Computed values

Compound & Symmetry & Functional & Result \\
\hline
tetragonal Ag2MgAsS4 & I-4 & r2SCAN & As magnetic moment 0.08 μ_B; S magnetic moment 0.11 μ_B \\
tetragonal Sc12ZnAl3 & P4/mmm & r2SCAN & Zn magnetic moment -0.04 μ_B \\
cubic TaFeNiAl & F-43m & r2SCAN & Fe magnetic moment 1.39 μ_B; Ni magnetic moment 0.69 μ_B \\
monoclinic Na3Ni2PtO6 & C2/m & r²SCAN+U & Ni magnetic moment 1.59 μ_B; Pt magnetic moment -0.19 μ_B \\
monoclinic Sr8PdGa2 & C2/m & r2SCAN & Ga magnetic moment 0.04 μ_B \\
Gd4RuCd & F-43m & r2SCAN & Ru magnetic moment -0.44 μ_B \\
monoclinic CuAuO2 & C2/m & r2SCAN & Cu magnetic moment 0.19 μ_B; O magnetic moment 0.04 μ_B \\
rhombohedral MnFe6Co & R-3m & r2SCAN & Mn magnetic moment 3.44 μ_B; Co magnetic moment 1.94 μ_B \\
cubic Ba2NiTaO6 & Fm-3m & r²SCAN+U & Ni magnetic moment 1.41 μ_B; O magnetic moment -0.08 μ_B \\
cubic Ce2Pd21Si6 & Fm-3m & r2SCAN & Ce magnetic moment 0.82 μ_B \\
orthorhombic NiCoVS4 & Imma & r2SCAN & Ni magnetic moment -0.34 μ_B; Co magnetic moment 0.56 μ_B; V magnetic moment 1.34 μ_B \\
monoclinic Ag2CmO4 & C2/c & r2SCAN & site-projected magnetic moment of curium 6.46 μ_B \\
V2MoCo9 & R3m & r2SCAN & Mo magnetic moment -0.41 μ_B \\
Yb2MgReO6 & P21/c & r2SCAN & Yb magnetic moment -0.62 μ_B; Re magnetic moment 1.08 μ_B \\
monoclinic Sr8Ga2Ge & C2/m & r2SCAN & Ga magnetic moment -0.07 μ_B; Ge magnetic moment -0.11 μ_B \\
tetragonal Co2NiCu & P4mm & r2SCAN & Ni magnetic moment 0.65 μ_B \\